Calculated properties

Formula, Case, Method, Remark, A_iso(⁹⁹Tc) [MHz], Technetium-99 anisotropic hyperfine coupling b (A∥ = a + 2b) [MHz]
periclase (MgO), "technetium atom occupying a magnesium lattice site, charge +3, spin 1, about D4h symmetry, nucleus: Tc with 6 O at 1.93 to 2.01 Å, part of the defect and with the most spin", r2SCAN on HSE06 geometries, "transition-metal guests' couplings missed their lab check; the orbital term is left out, and may be large", -328, 60.7
cassiterite (SnO2), "technetium atom occupying a tin lattice site, charge 0, spin 3/2, about D2h symmetry, nucleus: Tc with 6 O at 2.02 to 2.03 Å, part of the defect and with the most spin", DD-PBE0 on HSE06 geometries, "transition-metal guests' couplings missed their lab check; the orbital term is left out, and may be large", -344, -5.80
argutite (GeO2), "technetium atom occupying a germanium lattice site, charge -1, spin 1, about D2h symmetry, nucleus: Tc with 6 O at 2.00 to 2.01 Å, part of the defect and with the most spin", hybrid DFT (HSE06), "transition-metal guests' couplings missed their lab check; the orbital term is left out, and may be large", -386, 71.0